Simulation summary

Co(0001) with an adatom, reaction Co(CO)2* → Co(CO)2(g) at the added Co atom (originally bonded to 3 Co), 1.31 nm² cell by RPBE//r2SCAN+rVV10 (remark: not checked against measurements) => energy required for desorption of the etch product 2.24 eV
tantalum mononitride (P-6m2), H in an interstitial position, most favorable position, H surrounded by 3 Ta and 6 N atoms, with respect to H in gaseous H2 by r2SCAN meta-GGA (remark: not checked against measurements) => heat of solution without zero-point correction 0.91 eV, dissolution energy including zero-point vibrational energy 1.09 eV
gas-phase H2O⁺ formation via e⁻ + BCl(OH2) → BCl + H2O⁺ + 2e⁻ by r2SCAN-D4//ωB97X-D3(BJ) (remark: not checked against measurements) => thermochemical threshold at 0 K 12.47 eV
pristine TiN(100), TiI4 adsorbed, surface cell area 1.16 nm² by r2SCAN+rVV10 => shortest adsorbate–surface Ti–N distance (Ti of the adsorbate, N of the surface) 1.98 angstrom, shortest adsorbate–surface I–Ti distance (I of the adsorbate, Ti of the surface) 2.88 angstrom, largest Ti-I bond stretch on adsorption 10 %, Bader net charge of the adsorbate -0.89 e
a-InGaZnO (In:Ga:Zn = 1:4:1), O atom (neighbours Ga at 1.88 Å (which has 4 O), Ga at 2.05 Å (5 O), In at 2.16 Å (4 O), Ga at 2.33 Å (6 O); 3.24 Å from the defect) at an O vacancy (charge +1; the missing O was bonded to 1 In, 1 Ga and 1 Zn; nearest metals In at 2.0 Å, Ga at 2.1 Å, Zn at 2.2 Å, Ga at 3.3 Å and Ga at 3.7 Å) by r2SCAN meta-GGA (remark: not checked against measurements; a learned potential made the glass; this form is never the stable one in HSE06) => A_iso(¹⁷O) -73.0 MHz, oxygen-17 principal hyperfine parameter A of smallest magnitude -61.0 MHz, ¹⁷O hyperfine principal value (intermediate in magnitude) -61.0 MHz, ¹⁷O hyperfine tensor eigenvalue of greatest magnitude -97.0 MHz
gas-phase dissociation SiCl(NMe2) → Si(NMe2) + Cl by PBE0-D3(BJ)//ωB97X-D3(BJ) (remark: not checked against measurements) => bond dissociation energy D_0 4.45 eV
disilicon dinitride oxide (Cmc21), Zn substituting for Si, spin-polarized, total moment 1 μB at charge state -1 and 0 μB at charge state -2 by HSE06 hybrid DFT (remark: such energies were too low in their lab check) => vertical transition energy for radiative electron capture, initial charge state -1 3.68 eV, E_abs for electron photoemission to the conduction band from q = -2 (vertical) 5.44 eV, vertical photoluminescence energy for hole capture at charge -2 1.16 eV, vertical optical ionization energy, hole to the valence band, initial charge state -1 2.92 eV
the gas-phase protolysis Mo(CH2CHCH2)Cp(CO)2 + HCl → Mo(CH2CHCH2)Cl(CO)2 + CpH by ωB97X-D3(BJ) => ΔrS(298 K, 1 bar) 50.1 J/(mol K), zero-point energy correction to the reaction enthalpy 4.7 kJ mol⁻¹
nickel–technetium neutral-atom pair in isolation, lowest state found, positive when the dipole vector (− to +) points toward Tc by scalar-relativistic r2SCAN => dipole moment at a separation of 1.3 Å 2.26 D, dipole moment at a separation of 1.4 Å 2.25 D, dipole moment at a separation of 1.5 Å 2.05 D, dipole moment at a separation of 1.6 Å 1.14 D, dipole moment at a separation of 1.8 Å 0.92 D, dipole moment at a separation of 2 Å 0.80 D
the reaction CH3CH2CH3* → CH3CHCH3* + H* on Si-terminated C49-TiSi2(021) (axes a < c < b) by harmonic transition-state theory on rev-vdW-DF2 (remark: this method missed its lab check on barriers) => log₁₀ of the forward rate constant kf (s⁻¹) at 200 °C -1.4, log₁₀ of the forward rate constant kf (s⁻¹) at 300 °C 1.0, log₁₀ of the forward rate constant kf (s⁻¹) at 400 °C 2.7, common logarithm of the rate constant of the back reaction in s⁻¹ per site, at 300 °C and unit coverages -1.3, log10 of the reactive sticking coefficient at 300 °C -11.7
amorphous In-Zn-O with In:Zn = 1:1, In atom (with a share of the trapped electrons; neighbours O at 2.14, 2.17, 2.28, 2.28 and 2.43 Å; nearest metal Zn at 2.78 Å; 1.8 Å from the defect) at an O vacancy (charge 0; the missing O was bonded to 2 In and 1 Zn; nearest metals In at 1.7 Å, Zn at 1.7 Å, In at 1.8 Å, Zn at 3.4 Å and Zn at 3.5 Å) by r2SCAN meta-GGA (remark: such values missed their lab check, which had only other elements; a learned potential made the glass) => ¹¹⁵In NMR quadrupolar coupling parameter C_Q 216 MHz, quadrupolar asymmetry parameter ηQ 0.63
bare Rh(111) surface, surface Rh atom (bonded to 9 Rh, and to Mo of the adsorbate; 0.1 Å above the adsorbate-free surface's top heavy atom) beside intact adsorbed MoF6, adsorbed at an areal density of 1.01/nm² by PBEsol ΔSCF on r2SCAN+rVV10 geometries (remark: its lab check passed, but had no case like this) => Rh 3d5/2 BE (vs. EF, one-point calibration to experiment) 307.32 eV, ΔEB(Rh 3d5/2) relative to the substrate line 0.10 eV
interstitial H in amorphous Ga-Zn oxide (Ga:Zn = 5:1), 174-atom sample no. 5 by HSE06 + transition-state theory with r2SCAN prefactors (remark: a learned potential made the glass; the activation energy is too high, to judge by measurements) => log₁₀(D / cm² s⁻¹) in charge state +1 at 100 °C -17.4, log₁₀(D / cm² s⁻¹) in charge state +1 at 200 °C -14.1, log₁₀(D / cm² s⁻¹) in charge state +1 at 300 °C -12.0, log₁₀(D / cm² s⁻¹) in charge state +1 at 400 °C -10.5
a bilayer of WSSe (S-W-Se from the bottom) on WSe2 in AbA AbA stacking, sites lettered from the bottom, anions in capitals, strained to a common lattice by r2SCAN+rVV10 (remark: not checked against measurements) => energy relative to AbA BcB stacking 73.21 meV per unit cell, interlayer gap Δz between the interfacial atomic planes 3.799 angstrom, change in electrostatic potential from the bottom vacuum to the top vacuum 669.5 mV
first transition state in the aqueous cleavage of the Ge-Ge bond of Ge(GeH3)(OH)2-GeH3 (a cluster model of germanium) by HCl, 3 further explicit waters, etchant at 1 mol/L, its parts already together, direct path with no adduct; at this point: Ge-Cl forms and Ge-Ge breaks by ωB97M-V/SMD//B3LYP-D4 => bond order (Wiberg) of the Ge–Ge linkage to the departing fragment 0.13, q_IAO(central Ge) 1.12 e, net atomic charge of the leaving Ge from IAO population analysis -0.36 e, Wiberg bond index of the forming Ge–Cl bond 0.81
oxidation of the Si-Si linkage in Si(OH)3-SiH3 (a molecular model of silicon) in aqueous media with H2O2 as the oxidant, 1 further explicit water, etchant at 1 mol/L, an alternative to the lowest path found, one-step oxidation by r2SCAN-D4/SMD//B3LYP-D4 (remark: this method missed its lab check) => ΔG‡ at 25 °C (maximum rise in G from the reactants or any prior minimum) 68.4 kJ mol⁻¹
gaseous PbOF2, name: difluorooxolead by PBE0-D3(BJ)//ωB97X-D3(BJ) (remark: not checked against measurements) => ionization energy without geometry relaxation 11.06 eV, adiabatic IE 10.79 eV, EA (vertical) 2.57 eV, electron affinity E(optimized neutral) − E(optimized anion) 4.10 eV
the gas-phase dissociation Ru(NMe2) → Ru + NMe2 by B2GP-PLYP-D3(BJ)//ωB97X-D3(BJ) (remark: not checked against measurements; an atom's spin-orbit lowering may be too small) => bond dissociation energy D_0 2.30 eV
substitutional fluorine impurity (F_O) in an amorphous oxide of In and Ga in the atomic ratio 1:2, threefold O site in the pristine host, with Ga at 1.78 Å and In at 2.05 and 2.12 Å by HISS (remark: a learned potential made the glass; not checked against measurements; one site in one model) => reaction energy ΔE for V_O (charge 0) + ½F2 → filled site (charge +1) with EF at the conduction band minimum (negative if favourable) -3.92 eV, reaction energy ΔE for V_O (charge +2) + ½F2 → filled site (charge +1) with EF at the conduction band minimum (negative if favourable) -6.09 eV
OH-terminated amorphous SiO2 (4.1 OH nm⁻²), bis(ethylbenzene)molybdenum adsorbed on a full inhibitor layer of trimethoxy(propyl)silane (bound by Si(nPr)(OMe)3 + H* → SiC5H13O2* + CH4O; 2.8 per nm²), less one molecule per cell,, surface cell area 1.45 nm² by transition-state theory on optB88-vdW//r2SCAN+rVV10 (remark: not checked against measurements; one patch of a glass that a learned potential made; the slab has a lower form; with estimated vibrations) => activation energy for molecular desorption from the Arrhenius equation at 250 °C 1.10 eV, log10 of the molecular desorption rate constant in s⁻¹ at 150 °C 5.3, log10 of the molecular desorption rate constant in s⁻¹ at 250 °C 7.8, log10 of the molecular desorption rate constant in s⁻¹ at 350 °C 9.5
ligand-exchange reaction Ir(acac)(CO)2 + SiH2I2 → IrI(CO)2 + SiH2IOC(CH3)(CHC(CH3)(O)) in the gas phase, acac: acetylacetonate by transition-state theory with Eckart tunneling on ωB97M-V//ωB97X-D3(BJ) (remark: not checked against measurements) => log10 of the bimolecular rate constant in cm³/(molecule·s) at 100 °C (high-pressure limit) -25.2, log10 of the bimolecular rate constant in cm³/(molecule·s) at 200 °C (high-pressure limit) -23.2, log10 of the bimolecular rate constant in cm³/(molecule·s) at 300 °C (high-pressure limit) -21.9, log10 of the bimolecular rate constant in cm³/(molecule·s) at 400 °C (high-pressure limit) -21.0
SiBrI2(a) → SiI2(a) + Br(a) on the Si-terminated (110) face of Mo3Si by harmonic transition-state theory on RPBE//rev-vdW-DF2 => log₁₀ of the forward rate constant kf (s⁻¹) at 200 °C 8.3, log₁₀ of the forward rate constant kf (s⁻¹) at 300 °C 9.1, log₁₀ of the forward rate constant kf (s⁻¹) at 400 °C 9.6, common logarithm of the rate constant of the back reaction in s⁻¹ per site, at 300 °C and unit coverages 10.6
ordered Hf0.5Zr0.5O2 (P-1), Cr substituting for Zr, atomically ordered alloy by HSE06 hybrid DFT (remark: this method missed its lab check) => highest thermodynamically stable charge state 2 e, lowest stable defect charge state -2 e
reaction cyclo[C(C)CCHCHCH]* → cyclo[CCCHCHCH]* + C* on Al/Ni-terminated NiAl(110) by RPBE//rev-vdW-DF2 => activation barrier relative to the adsorbed reactant 0.83 eV